Calculated properties

Calculations on a Ga atom (bonded to 4 O; 3.58 Å from the defect) at an O vacancy (charge +2; the missing O was bonded to 1 In, 1 Ga and 1 Zn; nearest metals Ga at 2.0 Å, Zn at 2.1 Å, In at 2.3 Å, Ga at 2.6 Å and Ga at 3.3 Å) in low-density a-InGaZnO4 (ρ = 5.53 g/cm³) with r2SCAN (remark: such values missed their lab check; a learned potential made the glass; includes a lasting rearrangement of the glass) yield a quadrupole coupling C_Q of ⁷¹Ga of 22.1 MHz and a field-gradient asymmetry η of 0.29.